DFT results

Compound; Case; Theory; Height gain of the SiF after 101.93 fs [Å]; Height gain of the SiF after 124.7 fs [Å]
Si(100)-(2×1), with one F on each dimer atom; recoil ejection of SiF from the surface, kick along the outward normal to the group SiF as a whole, which has 3 Si-Si bonds to the surface and whose Si lies 1.51 Å below the highest atom, 1.18 nm² cell at 0 K, one trajectory after a recoil of 8.553 eV; r²SCAN molecular dynamics; 3.56; 4.04